DFT results

crystal  symmetry  system  method  remark  result
monoclinic Cu2CdGeSeS3(010)  Cm  outermost layer a half layer of CuS, subsurface CuS, from the bulk band edges  hybrid DFT (HSE06)  -  electron affinity χ 4.7 eV
triclinic Ag2CdZn3Ga2S8  P1  Co_Zn center, on the 1a site, fractional coordinates 0.99, 0.5, 0.76  r²SCAN with HSE06 band edges  -  zero-phonon energy for electron capture at a centre of charge +1 2.37 eV; relaxation energy for electron capture in charge state +1 0.17 eV; emission peak energy for radiative electron capture in charge state +1 2.19 eV; emission bandwidth at 300 K for electron capture by a center of charge +1 0.22 eV
ferropseudobrookite (FeTi2O5)  -  (023)-oriented surface, outermost layer O, subsurface O, O and O  r²SCAN+U  -  surface relaxation Δz of the outer O atoms (relative to the slab center, outward positive) -0.01 Å
orthorhombic Sr2GeO4  Fddd  v_Ge center  r²SCAN with HSE06 band edges  further charges may be stable  E(0/-2) - E_VBM 3.20 eV; E_CBM - E(0/-2) 2.03 eV; E(-3/-4) - E_VBM 4.48 eV; E_CBM - E(-3/-4) 0.75 eV
orthorhombic AgZnPS4(010)  Pna21  outermost layer ZnS, subsurface S  DFT (r2SCAN)  -  specific surface energy 0.4 J/m2
orthorhombic Li3RhH6(001)  Pnma  outermost layer H, subsurface Li, 2 H and Rh, from the bulk band edges  hybrid DFT (HSE06)  -  electron affinity χ 2.7 eV
trigonal NiPtIrO6(0001)  P-31c  outermost layer Ni, subsurface 3 O  DFT (r2SCAN)  -  work function φ 4.8 eV
wurtzite GaN  P63mc  nearest-neighbor Sn_Ga–Ge_Ga pair  DFT (r2SCAN)  -  minimum energy found with respect to the nearest pair for charge +2 and defect–defect distance 4.5 Å -0.15 eV